DFT results

At the HSE06 hybrid DFT level, an interface-adjacent O vacancy in the Al2O3/In0.5Ga0.5As(001) heterostructure with a cation-terminated In0.5Ga0.5As surface (3.3 Å into the amorphous Al2O3 from interface 2, the lower cation-terminated (001) face of In0.5Ga0.5As against Al2O3, at a site bonded to 3 Al) (remark: one site in one model; one charge is only metastable; a nearby site is lower; a lower state of another sort isn't counted; a lower structure may be missing; this method missed its lab check) shows an energy of the +2/+1 transition level relative to the valence-band edge of In0.5Ga0.5As of 1.86 eV, an energy from the +2/+1 defect transition level up to the In0.5Ga0.5As CBM of -1.34 eV, a thermodynamic transition level ε(+2/+1) relative to the valence band maximum of amorphous Al2O3 of 3.94 eV, an energy from the +2/+1 transition level up to the amorphous Al2O3 CBM of 1.50 eV, an energy of the +2/0 transition level relative to the valence-band edge of In0.5Ga0.5As of 1.12 eV and an energy from the +2/0 defect transition level up to the In0.5Ga0.5As CBM of -0.60 eV.